Calculated properties

1. Nb2VB4 (Immm): r²SCAN plasma frequency ω_p 5.04 eV, root-mean-square Fermi velocity 5.09 ×10⁵ m/s, ρλ 10.6 ×10⁻¹⁶ Ω m², minimum plasma energy ħω_p 4.72 eV, ω_p,max 5.46 eV, resistivity scaling figure of merit ρλ for the best axis 8.51 ×10⁻¹⁶ Ω m²
2. Cd2ScNbO6 (P2_1/c, monoclinic): r²SCAN electric field gradient V_zz at Cd -6.30 ×10²¹ V/m², electric field gradient asymmetry η at the cadmium nucleus 0.09, electric field gradient V_zz at Sc 1.26 ×10²¹ V/m², electric field gradient asymmetry η at the scandium nucleus 0.43, abs(C_Q) for Sc 6.71 MHz, maximum scandium nuclear quadrupole resonance (NQR) frequency 1.41 MHz